Within r2SCAN meta-GGA, Ta14Nb4W6GeS3 (P4mm) is found to have a magnetic moment per atom of 0.00 Bohr magnetons per atom.